Q: What does PBEsol give for LiO$_{13}$Ti$_{8}$ [R$\bar{3}$, no. 148]?
A: The density of states within about 0.4 eV of the Fermi level is 0.295 states/eV per atom.